| crystal | system | method | remark | S IAO charge (ground state) [e] |
|---|---|---|---|---|
| a-HfO2 on monolayer WS2 | S atom (bonded to 3 W at 2.39 to 2.41 Å and 1 Hf at 2.94 Å; 1.5 Å into the monolayer WS2 from the interface) in a stack | HSE06 on HSE06+D3(BJ) geometries | one small model of the interface | -0.21 |